Calculated properties

* K₂Sr(O₂)₂ [Ibam, No. 72]: r2SCAN meta-GGA average volume per atom 16.7 Å^3/atom
* VSeBr [Pmmn, No. 59]: r2SCAN meta-GGA formation energy per atom -1.03 eV per atom
* KSi₂BO₆ [P1, No. 1]: r2SCAN meta-GGA formation energy per atom -2.80 eV per atom
* P2O2F4 [P-1]: r2SCAN+D4 average volume per atom 14.5 Å^3/atom